Computed values

Q: What does PBE+D3(BJ) give for PtS2 (platinum sulfide) (P-3m1)?
A: The lowest Γ-point phonon frequency excluding acoustic modes (imaginary reported as negative) is 293.9 cm⁻¹.